ZrTiCr2SnGe in Pmc21, (021) surface by r²SCAN → E_surf 1.56 J m⁻²
Ga₃Sc₅Li₃H₅ in Imm2, no. 44 by r²SCAN → theoretical density 3.39 g/cc, signed distance to the hull of all other phases (positive above) 52 meV atom⁻¹, crystal binding energy relative to isolated atoms 3.37 eV atom⁻¹, D(EF) 0.30 per eV per atom
InCr₂Nb₃ in Pm, no. 6 by r²SCAN → max. atomic moment 2.84 μ_B, μ_0M_s 0.00 T, absolute spin polarisation at the Fermi level 0.00 %
C₅HB₂N₂ in R3̄m, no. 166 by r2SCAN+rVV10 → rigidity modulus 110 GPa, Young modulus 265 GPa